DFT results

We ran r2SCAN on GaZnYCa in F4̄3m and found that its interband ε2 (0.5 eV) is 48, its interband ε2 (0.75 eV) is 68, its interband ε2 (1 eV) is 21, its interband ε2 (1.25 eV) is 10, its interband ε2 (1.5 eV) is 7.6 and its interband ε2 (2 eV) is 21.
When rubidium iron tetrafluoride (RbFeF₄) in P4/mbm is calculated with HSE06, the sizes of the largest moments within atomic spheres (Fe) is 4.07 μB and the sizes of the largest moments within atomic spheres (F) is 0.11 μB.
We ran r2SCAN on Lu6Ge4O17 in P2/c and found that its bulk modulus is 123 GPa.
When Hf₅Ga₂N₃ in R3̄m is calculated with r2SCAN, the interband ε2 (3 eV) is 14 and the interband ε2 (5 eV) is 5.9.
We ran r²SCAN+SOC on Nb₂SbO₇F in Cmmm and found that its valence spin splitting is 0.00 meV, its valence spin splitting coefficient α is 0.00 eV Å, its conduction spin splitting is 0.00 meV and its conduction spin splitting coefficient α is 0.00 eV Å.
We ran r2SCAN on Pd₂Ba₃O₇ in I4/mmm (remark: metallic, and in good metals electrons carry most of the heat) and found that its bulk over shear modulus is 2.03, its longitudinal sound speed is 5.28 km/s, its transverse sound speed is 2.88 km/s, its mean sound speed is 3.21 km/s, its Debye temperature is 391 K and its minimum lattice thermal conductivity is 1.0 W/(m K).
We ran r²SCAN+U on NiGa2VO6 in C2/c and found that its elastic constant (C44) is 91.7 GPa, its elastic constant (C55) is 70.8 GPa, its elastic constant (C66) is 56.8 GPa, its elastic constant (C15) is 9.4 GPa, its elastic constant (C25) is 19.5 GPa and its elastic constant (C35) is -16.9 GPa.
When calcium dicarbide (CaC₂) in C2/m is calculated with r2SCAN, the mean Bader charge (Ca) is 1.58 e and the mean Bader charge (C) is -0.79 e.
When Ga₃AuSr in Cmcm is calculated with r2SCAN, the field gradient Vzz (Sr) is 3.04 ×10²¹ V/m², the field gradient's asymmetry (Sr) is 0.13, the quadrupole coupling size (Sr) is 22.4 MHz and the highest NQR line (Sr) is 3.73 MHz.
We ran r2SCAN on Zn₉Ir₄Ti₁₁ in Cmmm and found that its states at the Fermi level per eV per atom of its element (Ti 3d) is 0.67, its states at the Fermi level per eV per atom of its element (Ir 5d) is 0.16 and its states at the Fermi level per eV per atom of its element (Zn 3d) is 0.011.
We ran r²SCAN+U on Ti5NbO12 in C2/m and found that its states at the Fermi level is 0.29 per eV per atom.
When HgIn2SnBr4 in C2/m is calculated with r²SCAN+rVV10 shifted to the HSE06 gap, the refractive index at long wavelengths is 2.76, the electronic permittivity is 7.59, the refractive index at 589 nm is 3.27, the birefringence at long wavelengths is 0.370, the birefringence at 589 nm is 0.856 and the onset of direct absorption at 1 per μm is 1.78 eV.
We ran r2SCAN on Ni₂PuSi₂ in I4/mmm and found that its electrons per atom (filled shells, Si 3p) is 2.8 and its band centre from the Fermi level (filled shells, Si 3p) is -3.51 eV.
When Mg₄Sr₃Ge₄ in Immm is calculated with r2SCAN, the elastic constant (C11) is 98.8 GPa, the elastic constant (C12) is 35.2 GPa, the elastic constant (C13) is 16.0 GPa, the elastic constant (C22) is 83.1 GPa, the elastic constant (C23) is 16.9 GPa and the elastic constant (C33) is 119 GPa.
We ran r²SCAN+rVV10 on MgN₂H₆I₂ in C2/m and found that its volume is 15.1 Å³ per atom.
When Li₂MoO₆Te in P2₁/c is calculated with r²SCAN shifted to the HSE06 gap, the refractive index at 589 nm (along b) is 2.04, the refractive index at 589 nm (at 52° from c) is 2.14 and the refractive index at 589 nm (at 17° from a) is 2.25.
We ran r²SCAN+rVV10 on ZnRbP in P6̄m2 and found that its volume is 25.6 Å³ per atom.
When K2NiVS4 in Fddd is calculated with r²SCAN shifted to the HSE06 gap, the refractive index at long wavelengths is 2.25, the electronic permittivity is 5.06, the refractive index at 589 nm is 2.69, the birefringence at long wavelengths is 0.418, the birefringence at 589 nm is 0.697 and the onset of direct absorption at 1 per μm is 2.03 eV.
We ran r²SCAN+rVV10 on NaTl2PaS4 in P2/m and found that its electron density of states mass is 4.0 m_e, its effective density of conduction states at 300 K is 2e+20 per cm³, its distance to the next conduction band is 0.08 eV, its hole mass is 0.76 m_e, its hole density of states mass is 1.0 m_e and its effective density of valence states at 300 K is 2.6e+19 per cm³.
When ordered LaMg₀.₅Zn₂.₅ in Cmcm is calculated with r2SCAN, the field gradient Vzz (Mg) is 1.77 ×10²¹ V/m², the field gradient's asymmetry (Mg) is 0.51, the quadrupole coupling size (Mg) is 8.54 MHz and the highest NQR line (Mg) is 2.45 MHz.
When TlCa₂N in Cmcm is calculated with r2SCAN, the resistivity times mean free path along worst axis is 602 ×10⁻¹⁶ Ω m².
When InZrAg₂ in P4mm is calculated with r2SCAN, the permittivity at 633 nm (ε1) is 1.7 and the permittivity at 633 nm (ε2) is 13.
When Al₃CuPd₂Y₃ in P6̄2m is calculated with r2SCAN, the quadrupole coupling size (Al) is 1.84 MHz and the highest NQR line (Al) is 0.547 MHz.
When AcAgF4 in P4/mmm is calculated with r2SCAN, the distance to the next valence band is 0.00 eV.
We ran r²SCAN+rVV10 on C₁₂H₁₁CuIN₃O in P1̄ and found that its elastic constant (C44) is 5.7 GPa, its elastic constant (C55) is 4.9 GPa, its elastic constant (C66) is 9.4 GPa, its elastic constant (C14) is 1.1 GPa, its elastic constant (C15) is 2.1 GPa and its elastic constant (C16) is 3.6 GPa.
When ZnCuF₆ in P3̄1c is calculated with r2SCAN, the shear modulus is 35.1 GPa, the Young's modulus is 86.6 GPa, the Poisson ratio is 0.23, the density is 4.53 g/cm³, the hydrostatic bulk modulus is 52.7 GPa and the universal anisotropy index is 0.41.
We ran r2SCAN on Ga₃Pd₂La in P6/mmm and found that its width of hyperbolic range is 0.00 eV and its mean interband ε2 from 800 to 2500 nm is 17.
We ran r2SCAN on Zn₃Ir in P6₃/mmc and found that its states at the Fermi level per eV per atom of its element (Ir 5d) is 0.53 and its states at the Fermi level per eV per atom of its element (Zn 3d) is 0.012.
We ran r²SCAN+rVV10 on AuSbSe in C2/c and found that its energy above hull is 1 meV/atom, its cohesive energy is 3.27 eV/atom, its density is 8.97 g/cm³ and its formation energy with spin-orbit coupling is -0.167 eV/atom.
When NpCs₃Br₆ in P2₁/c is calculated with r²SCAN+rVV10 shifted to the HSE06 gap, the onset of direct absorption at 1 per μm is 4.87 eV, the calculated onset above band gap is 1.07 eV, the onset of direct absorption at 10 per μm is 5.09 eV, the direct absorption at 589 nm is 0.00 per μm and the efficiency of an ideal solar cell 0.5 μm thick by direct absorption is 0.0 %.
We ran r2SCAN on Y2Fe3Ru in P63/mmc and found that its plasma frequency is 2.63 eV, its rms Fermi velocity is 2.46 ×10⁵ m/s, its resistivity times mean free path is 22.2 ×10⁻¹⁶ Ω m², its lowest plasma frequency is 2.27 eV, its highest plasma frequency is 3.23 eV and its resistivity times mean free path along best axis is 16.0 ×10⁻¹⁶ Ω m².
When AuIrMg₂ in I4/mmm is calculated with r2SCAN, the volume is 15.8 Å³ per atom.